Computed values

Calculations on Al₂B₅N₇ (C2) with WC yield a theoretical max. energy gap near EF of 3.581 eV and a theoretical HOMO-LUMO energy gap ΔEHL of 3.581 eV.
With HSE, we obtain for In₃GaAl₄P₈ (P3m1) a theoretical max. energy gap near EF of 1.667 eV and a theoretical HOMO-LUMO energy gap ΔEHL of 1.667 eV.
Calculations on a neutral H interstitial in TiSiO4 (F-43m) (24-atom cell) with r²SCAN yield a theoretical max. energy gap near EF of 4.265 eV and a theoretical HOMO-LUMO energy gap ΔEHL of 4.265 eV.
With GW (G0W0 from r²SCAN), we obtain for a Nb_Ir center in CoSb2-type IrN₂ (12.5% Nb doping) a theoretical max. energy gap near EF of 0.606 eV and a theoretical HOMO-LUMO energy gap ΔEHL of 0.606 eV.
With HSE, we obtain for a C_N center (next to 1 In and 5 Sc) in Y₂Sc₃In₂N₇ (I4mm) (7.14% C doping) (remark: doubtful: the moment doesn't fit the electron count, so bands are partly filled on this k-mesh) a theoretical max. energy gap near EF of 0.220 eV, a theoretical HOMO-LUMO energy gap ΔEHL of 0.000 eV, a total spin moment ms of the cell of 0.555 μB and a maximum site-projected spin moment of 0.169 μB.
With HSE, we obtain for a neutral V_Pb center in MgPb₂S₃ (Immm) (30 atoms/cell) a theoretical max. energy gap near EF of 1.345 eV and a theoretical HOMO-LUMO energy gap ΔEHL of 0.000 eV.
With HSE, we obtain for Pd substituting for Li in NaLi2LaP2 (P-3m1) (1 in 18) a theoretical max. energy gap near EF of 1.077 eV and a theoretical HOMO-LUMO energy gap ΔEHL of 0.000 eV.
Calculations on a neutral V_In center (site 4 of 6) in In₆AlP₂As₅ (Cm) (42 atoms/cell) with r²SCAN yield a theoretical max. energy gap near EF of 0.354 eV and a theoretical HOMO-LUMO energy gap ΔEHL of 0.000 eV.
With HSE, we obtain for an In_Cd center in CdAl₂SnO₆ (R3) (1 in every 7 substituted) a theoretical max. energy gap near EF of 3.621 eV and a theoretical HOMO-LUMO energy gap ΔEHL of 0.000 eV.
Calculations on InGa₅AlP₇ (Imm2) with r²SCAN yield a theoretical max. energy gap near EF of 1.697 eV and a theoretical HOMO-LUMO energy gap ΔEHL of 1.697 eV.
Calculations on a Bi_Sb center (site 4 of 6) in Ga₂Al₂AsSb₃ (Cm) (1 in every 18 substituted) with HSE yield a theoretical max. energy gap near EF of 0.262 eV and a theoretical HOMO-LUMO energy gap ΔEHL of 0.262 eV.
Calculations on a neutral Sn vacancy (site 1 of 2) in MgPb3Sn2Se6 (P3m1) (36-atom cell) with r²SCAN yield a theoretical max. energy gap near EF of 0.442 eV and a theoretical HOMO-LUMO energy gap ΔEHL of 0.000 eV.